| compound | system | functional | remark | initial-state Bader charge of F (no core hole) [e] | net Bader charge of the core-ionized fluorine atom, core-hole charge included [e] |
|---|---|---|---|---|---|
| amorphous HfO2 surface at a coverage of 6.7 F atoms per nm² | surface F atom (bonded to Hf; accepting an H bond from O; 1.6 Å below the adsorbate-free surface's top heavy atom) beside intact adsorbed iPrOH, coverage 0.84 per nm² | r2SCAN on r2SCAN+rVV10 geometries | one small patch, and a learned potential made the glass; the surface is metastable, as it has a lower form; a bond of the surface opens | -0.76 | 0.01 |